First-principles data

With DFT-PBEsol, we obtain for Cd2Zn6S7Se (space group Cm) (+1.5% biaxial strain in the (010) plane) a mean electron mass of 0.14 electron masses.

Calculations on WSi₂O₆ (space group C222, No. 21) with DFT-PBEsol yield a mean electron mass of 1.26 electron masses.

Calculations on LiAgCl2 (space group P4/mmm) with mBJ yield a mean electron mass of 0.41 electron masses.

Calculations on tungsten molybdenum sulfide (W₃MoS₈) (space group Pmm2, No. 25) with DFT (LDA) (remark: doubtful) yield a mean electron mass of 0.60 electron masses.